{"compound": "YScIn2N4", "space_group": "Cm", "method": "SevenNet-0 (machine-learned potential)", "bulk modulus [GPa]": 156}
{"compound": "tetradymite-type Bi2Se2Te", "system": "nanosheet, 2 layers", "method": "r2SCAN+D4", "ionization potential [eV]": 5.83}
{"compound": "InMg5", "space_group": "No. 189", "system": "(10-10) surface, 19.2 Å film", "method": "GGA-PBEsol", "surface energy [J/m²]": 0.79}
{"compound": "Sr2GaAl2Ge", "space_group": "Pmm2", "system": "neutral Ge vacancy, 24-atom cell", "method": "GGA-PBEsol", "mean outward shift of the defect site's first shell of neighbours [Å]": -0.118, "largest shift of a host atom [Å]": 0.153}
{"compound": "ordered Sn0.125Si0.375Ge0.5", "space_group": "No. 215", "method": "revPBE", "volume [Å³ per atom]": 24.8}
{"compound": "ordered In0.5Ga0.5P", "space_group": "No. 156", "system": "(11-20) surface, 4.0 Å film", "method": "HSE06@PBE", "calculated band gap [eV]": 2.60, "measured": "bulk In0.5Ga0.5P (alloy, F-43m): band gap 1.98 eV"}
{"compound": "zinc-blende Si0.5Ge0.5", "system": "(110) surface, 11.7 Å film, hydrogen-capped", "method": "GGA-PBE", "ionization potential [eV]": 4.46}
{"compound": "rock-salt LaAs", "space_group": "Fm-3m", "method": "GGA-PBE", "formation energy [eV per atom]": -1.57, "measured": "formation enthalpy -73 kcal/mol (NaCl structure)"}